First-principles data

[DFT-LDA] TaPtAl (F-43m): theoretical Eg^dir = 0.469 eV
[DFT (r2SCAN)] ordered Cs0.25K0.75H (I4/mmm, tetragonal): frequency of the lowest Γ-point optical mode (negative values denote imaginary frequencies) = 54.96 cm^-1, mean high-frequency relative permittivity = 2.672, direction-averaged n(0) = 1.635, extraordinary minus ordinary refractive index = -0.008
[DFT (r2SCAN)] ordered Sn0.25Ge0.125Si0.625 (P3m1, trigonal), (0001)-plane biaxial strain: +1.6% (remark: without LO-TO splitting): ω_max(Γ) = 457 cm^-1
[PET-OMat-S (machine-learned potential)] Ag3Sb (Pmmn, orthorhombic), (010)-plane biaxial strain: +1.5%: frequency of the lowest Γ-point optical mode (negative values denote imaginary frequencies) = 18.66 cm^-1
[DFT-LDA] CuSiP2 (I-42d, tetragonal) (remark: doubtful: it includes the strain energy of another functional's geometry): ΔHf = -0.14 eV per atom
[r²SCAN+D3(BJ)-ATM] corundum-type V2O3: magnetic moment per atom = 0.80 Bohr magnetons per atom
[DFT (PBEsol)] TiTaPtAl5 (Pmm2, orthorhombic): theoretical band-gap energy = 0.00 eV
[MACE-MPA-0 (machine-learned potential)] Ta3Al5 (Pmmm): Hill-averaged shear modulus GH = 71.01 GPa, Hill-averaged Young's modulus = 186.5 GPa, Poisson's ratio (Hill) = 0.313, longitudinal wave velocity of the polycrystalline aggregate = 5.494 km/s, transverse wave speed cT in a polycrystalline solid = 2.864 km/s, θD from the mean sound velocity = 376.7 K